Computed values

[hybrid DFT (HSE06)] monoclinic hafnium oxide (space group P2₁/c), Ta(Hf)-Hᵢ associate, charge +1, spin 1/2, about C1 symmetry, nucleus: Hf with 7 O at 2.04 to 2.24 Å, 3.53 Å from the atom with the most spin (remark: hardly checked against measurements for such a metal; this charge is never the stable one; the isotropic part lacks core polarization): ¹⁷⁷Hf HFC principal value A_ii (lowest in magnitude) = 13.1 MHz, intermediate-magnitude principal value of the ¹⁷⁷Hf hyperfine tensor = 14.1 MHz, ¹⁷⁷Hf principal hyperfine coupling constant (largest in magnitude) = 15.0 MHz
[hybrid DFT (HSE06)] hafnon (hafnium silicate), P(Si)-Y(Hf) associate, charge +1, spin 1/2, about Cs symmetry, nucleus: Hf with 8 O at 2.05 to 2.27 Å, 2.25 Å from the atom with the most spin (remark: the isotropic part lacks core polarization): ¹⁷⁷Hf HFC principal value A_ii (lowest in magnitude) = -10.2 MHz, intermediate-magnitude principal value of the ¹⁷⁷Hf hyperfine tensor = -10.7 MHz, ¹⁷⁷Hf principal hyperfine coupling constant (largest in magnitude) = -12.1 MHz